compound; symmetry; system; theory; result
orthorhombic CaLiN; Pnma; -; r²SCAN; maximum directional lattice thermal conductivity at 300 K from the Boltzmann transport equation with r2SCAN 11.87 W/m-K
hexagonal WFe2Ba3O9; P6_3mc; (10-10) face; r²SCAN+U; surface energy σ 1.0 J/m^2
tetragonal SnBe2GeAs4; I-4; temperature: 900, carriers: electrons, doping: 19; r²SCAN's bands with HSE06's correction to the gap (with spin-orbit coupling); calculated electronic band gap Eg with SOC included 1.20 eV
trigonal Pb2K2Ge2O7; P-3; (0001) face; r²SCAN+rVV10; surface energy σ 0.4 J/m^2
monoclinic ZrSc3O; Cm; compare: mixture; LDA; band gap calculated within the local density approximation 0.00 eV
tetragonal Ca5GeSi2; I4/mcm; (112) face; GGA-PBEsol; workfunction 2.4 eV
Tb5SnTe5; C2/m; -; r²SCAN+rVV10, harmonic; one-dimensional root-mean-square displacement of tellurium at 298 K from dispersion-corrected r2SCAN 0.0991 Å
trigonal Co3Fe2Ge; P-3m1; -; r²SCAN; "max. atomic moment 3.14 μ_B; net magnetization 1.84 T; magnitude of the spin polarisation P at the Fermi energy 71 %; E(lowest non-FM order) − E(FM) 99 meV per magnetic atom"